{"formula": "intermetallic Rh2HfGa", "sg": "I4/mmm", "xc": "r2SCAN", "average interband ε₂ between 800 and 2500 nm": 14}
{"formula": "Ba4FeRh2O9 (barium iron rhodium oxide)", "sg": "P321", "xc": "r2SCAN+U", "5p orbital population per Ba atom (occupied states)": 5.9, "barycentre of the filled part of the Ba 5p band referenced to the valence band edge Ev [eV]": -11.76, "3d orbital population per Fe atom (occupied states)": 5.7, "barycentre of the filled part of the Fe 3d band referenced to the valence band edge Ev [eV]": -6.09, "4d orbital population per Rh atom (occupied states)": 7.1, "barycentre of the filled part of the Rh 4d band referenced to the valence band edge Ev [eV]": -2.99}
{"formula": "KH3F4", "sg": "R-3c", "xc": "r2SCAN", "11 component of the elastic stiffness tensor in Voigt notation [GPa]": 51.5, "12 component of the elastic stiffness tensor in Voigt notation [GPa]": 24.0, "13 component of the elastic stiffness tensor in Voigt notation [GPa]": 12.5, "33 component of the elastic stiffness tensor in Voigt notation [GPa]": 21.3, "44 component of the elastic stiffness tensor in Voigt notation [GPa]": 7.1, "14 component of the elastic stiffness tensor in Voigt notation [GPa]": 0.5}
{"formula": "HoPt2Si2 (holmium platinum silicide)", "sg": "P4/nmm", "xc": "r2SCAN", "average volume per atom [A^3/atom]": 17}
{"formula": "ScPt2Al4", "sg": "Pnma", "xc": "r2SCAN", "plasma energy ħω_p [eV]": 4.06, "r.m.s. Fermi speed [×10⁵ m/s]": 4.83, "resistivity–mean free path product (ρλ) [×10⁻¹⁶ Ω m²]": 15.5, "minimum plasma energy ħω_p [eV]": 2.09, "plasma frequency along the direction where it is highest [eV]": 5.99, "ρ × λ (best axis) [×10⁻¹⁶ Ω m²]": 7.70}
{"formula": "intermetallic La8PdCu2", "sg": "C2/m", "xc": "r2SCAN", "minimum lanthanum–copper bond distance d_min [Å]": 2.86, "minimum lanthanum–palladium bond distance d_min [Å]": 3.10}
{"formula": "RbLiFeSe2", "sg": "I-4m2", "xc": "r2SCAN", "average electron effective mass [m_0]": 15.00}
{"formula": "intermetallic Sr2IrIn2", "sg": "C2/m", "xc": "r2SCAN", "plasma energy ħω_p [eV]": 3.03, "r.m.s. Fermi speed [×10⁵ m/s]": 4.25, "resistivity–mean free path product (ρλ) [×10⁻¹⁶ Ω m²]": 25.0, "minimum plasma energy ħω_p [eV]": 1.90, "plasma frequency along the direction where it is highest [eV]": 4.03, "ρ × λ (best axis) [×10⁻¹⁶ Ω m²]": 14.5}
{"formula": "Ca2Nb2O7 (calcium niobium oxide)", "sg": "C2/m", "xc": "r2SCAN", "electron m* at 2° relative to the a axis [m_0]": 1.4, "electron m* at 2° relative to the a–b plane normal [m_0]": 17, "electron mass parallel to the b-axis [m_0]": 34}
{"formula": "filled skutterudite CaRu4As12", "xc": "r2SCAN", "average volume per atom [A^3/atom]": 18}
{"formula": "intermetallic Sc5Pd6Ga", "sg": "Immm", "xc": "r2SCAN", "energy width ΔE of the hyperbolic window [eV]": 0.00, "average interband ε₂ between 800 and 2500 nm": 34}
{"formula": "Sr3Rh4Ge4 (strontium rhodium germanide)", "sg": "Immm", "xc": "r2SCAN", "g(EF) [per eV per atom]": 0.41}
{"formula": "MgCoMn3O8 (magnesium cobalt manganese oxide)", "sg": "C2/m", "xc": "r2SCAN+U", "average Mg Bader charge [e]": 1.77, "average Co Bader charge [e]": 1.52, "average O Bader charge [e]": -1.14}
{"formula": "Mg2InSbN4", "sg": "Pmn21", "xc": "r2SCAN", "valence-band separation Ev1 − Ev2 [eV]": 0.00}
{"formula": "intermetallic La2Pt3Ga6", "sg": "P-62m", "xc": "r2SCAN", "density of states at the Fermi level with spin-orbit coupling [per eV per atom]": 0.50}
{"formula": "Sr3Ni4Cu2P6 (strontium nickel copper phosphide)", "sg": "Immm", "xc": "r2SCAN", "plasma energy ħω_p [eV]": 3.76, "r.m.s. Fermi speed [×10⁵ m/s]": 4.26, "resistivity–mean free path product (ρλ) [×10⁻¹⁶ Ω m²]": 15.7, "minimum plasma energy ħω_p [eV]": 2.90, "plasma frequency along the direction where it is highest [eV]": 4.72, "ρ × λ (best axis) [×10⁻¹⁶ Ω m²]": 10.2}
{"formula": "Cu3GeO4", "sg": "Pmn21", "xc": "r2SCAN+U", "mean Bader basin volume V_Bader of Cu [Å3]": 11.7, "mean Bader basin volume V_Bader of Ge [Å3]": 7.8, "mean Bader basin volume V_Bader of O [Å3]": 12.4}
{"formula": "intermetallic Ca2NiSn2", "sg": "Pmmn", "xc": "r2SCAN", "incompressibility [GPa]": 56}
{"formula": "Er2Ni2Sn", "sg": "P4/mbm", "xc": "r2SCAN", "enthalpy of formation [eV atom⁻¹]": -0.6}
{"formula": "Ruddlesden-Popper Sr2ZrO4", "xc": "HSE06", "computed bandgap [eV]": 4.7}
{"formula": "intermetallic SrIn6Sn2", "sg": "P-3m1", "xc": "r2SCAN", "unscreened free-carrier plasma energy ħω_p [eV]": 5.66, "smallest eigenvalue of the unscreened plasma frequency tensor [eV]": 3.06, "lowest bulk plasmon energy [eV]": 11.59, "Q_LSP (−ε′/ε″) at 633 nm": 1.1, "total solar absorptance of an opaque surface [%]": 19, "visible transmittance T_vis at a film thickness of 10 nm [%]": 14}
{"formula": "intermetallic HfRu4Sn3", "sg": "I4/mmm", "xc": "r2SCAN", "5p orbital population per Sn atom (occupied states)": 2.5, "mean energy of the filled tin 5p states measured from the Fermi level [eV]": -4.86}
{"formula": "petzite (Ag3AuTe2)", "xc": "r2SCAN", "density of states effective mass for electrons [m_0]": 0.53, "effective density of states in the conduction band at 300 K [per cm³]": 9.7e+18, "gap to the next-higher conduction band [eV]": 0.00, "effective mass (holes) [m_0]": 0.75, "valence band DOS mass [m_0]": 5.6, "Nv at 300 K [per cm³]": 3.3e+20}
{"formula": "Li2TlSbCl6", "sg": "R-3", "xc": "r2SCAN+rVV10 shifted to the HSE06 gap", "n⊥c (λ = 589 nm)": 2.02, "c-axis refractive index at 589 nm": 2.04}